{"compound": "non-crystalline In-Zn oxide of metal composition In:Zn = 2:1", "system": "In atom (bonded to 5 O; 3.81 Å from the defect) at interstitial H (charge -1; as H on metal; nearest metals Zn at 1.6 Å, Zn at 1.8 Å, Zn at 2.9 Å, In at 2.9 Å and In at 3.1 Å)", "method": "r2SCAN meta-GGA", "remark": "not checked against measurements; a learned potential made the glass; usually not the lowest form at this charge; without the cell's charged background, about 0.2 eV higher per unit of positive charge; with the core hole its sign may differ", "initial-state In 1s core-level binding energy shift relative to the In average in the defect-free film [eV]": 0.20, "initial-state ΔBE(In 1s) vs. the same atom without the defect [eV]": 0.06}
{"compound": "non-crystalline In-Ga oxide of metal composition In:Ga = 2:1", "system": "In atom (bonded to 5 O; 3.82 Å from the defect) at an O vacancy holding one H (charge +1; as H on metal; the missing O was bonded to 2 In and 1 Ga; nearest metals Ga at 1.9 Å, In at 2.1 Å, In at 2.2 Å, In at 3.4 Å and In at 3.6 Å)", "method": "r2SCAN meta-GGA", "remark": "not checked against measurements; a learned potential made the glass; without the cell's charged background, about 0.2 eV higher per unit of positive charge; with the core hole its sign may differ", "initial-state In 1s core-level binding energy shift relative to the In average in the defect-free film [eV]": 0.07, "initial-state ΔBE(In 1s) vs. the same atom without the defect [eV]": 0.06}
{"compound": "amorphous In-Ga-Zn oxide (In:Ga:Zn = 4:1:1)", "system": "In atom (with a share of the trapped electrons; neighbours O at 2.05, 2.12 and 2.18 Å; nearest metal In at 2.81 Å; 3.8 Å from the defect) at interstitial H (charge -1; as a hydroxyl; nearest metals In at 2.6 Å, In at 2.6 Å, In at 2.7 Å, Ga at 3.1 Å and In at 3.1 Å)", "method": "r2SCAN meta-GGA", "remark": "not checked against measurements; a learned potential made the glass; metals trap two of the electrons, and in HSE06 such forms are almost never as stable as charge +1; includes a lasting rearrangement of the glass; without the cell's charged background, about 0.2 eV higher per unit of positive charge; with the core hole its sign may differ", "initial-state In 1s core-level binding energy shift relative to the In average in the defect-free film [eV]": 0.50, "initial-state ΔBE(In 1s) vs. the same atom without the defect [eV]": 0.30}
{"compound": "amorphous 10:1:1 indium-gallium-zinc oxide", "system": "In atom (bonded to 6 O; 3.49 Å from the defect) at interstitial H (charge -1; as a hydroxyl; nearest metals In at 2.6 Å, In at 2.6 Å, In at 2.8 Å, In at 2.9 Å and Zn at 2.9 Å)", "method": "r2SCAN meta-GGA", "remark": "not checked against measurements; a learned potential made the glass; metals trap two of the electrons, and in HSE06 such forms are almost never as stable as charge +1; includes a lasting rearrangement of the glass; without the cell's charged background, about 0.2 eV higher per unit of positive charge; with the core hole its sign may differ", "initial-state In 1s core-level binding energy shift relative to the In average in the defect-free film [eV]": 0.06, "initial-state ΔBE(In 1s) vs. the same atom without the defect [eV]": -0.14}
{"compound": "amorphous In-Zn oxide (In:Zn = 1:1)", "system": "In atom (bonded to 6 O; to 5 O without the defect; 3.18 Å from the defect) at interstitial H (charge -1; as a hydroxyl; nearest metals In at 2.6 Å, In at 2.7 Å, In at 3.2 Å, In at 3.2 Å and In at 3.4 Å)", "method": "r2SCAN meta-GGA", "remark": "not checked against measurements; a learned potential made the glass; it may ionize in a larger cell; metals trap two of the electrons, and in HSE06 such forms are almost never as stable as charge +1; without the cell's charged background, about 0.2 eV higher per unit of positive charge; with the core hole its sign may differ", "initial-state In 1s core-level binding energy shift relative to the In average in the defect-free film [eV]": 0.39, "initial-state ΔBE(In 1s) vs. the same atom without the defect [eV]": 0.04}
{"compound": "non-crystalline In-Ga oxide of metal composition In:Ga = 1:2", "system": "In atom (bonded to 6 O and 1 H; to 6 O without the defect; 1.97 Å from the defect) at interstitial H (charge -1; as H on metal; nearest metals In at 1.8 Å, In at 2.0 Å, Ga at 2.7 Å, Ga at 2.9 Å and Ga at 3.0 Å)", "method": "r2SCAN meta-GGA", "remark": "not checked against measurements; a learned potential made the glass; usually not the lowest form at this charge; without the cell's charged background, about 0.2 eV higher per unit of positive charge; with the core hole its sign may differ", "initial-state In 1s core-level binding energy shift relative to the In average in the defect-free film [eV]": -0.29, "initial-state ΔBE(In 1s) vs. the same atom without the defect [eV]": 0.11}
{"compound": "amorphous In-Ga oxide (In:Ga = 3:1)", "system": "In atom (bonded to 5 O; to 6 O without the defect; 3.38 Å from the defect) at interstitial H (charge -1; as H on metal; nearest metals In at 1.7 Å, In at 2.0 Å, In at 3.0 Å, In at 3.3 Å and In at 3.4 Å)", "method": "r2SCAN meta-GGA", "remark": "not checked against measurements; a learned potential made the glass; usually not the lowest form at this charge; without the cell's charged background, about 0.2 eV higher per unit of positive charge; with the core hole its sign may differ", "initial-state In 1s core-level binding energy shift relative to the In average in the defect-free film [eV]": 0.43, "initial-state ΔBE(In 1s) vs. the same atom without the defect [eV]": -0.03}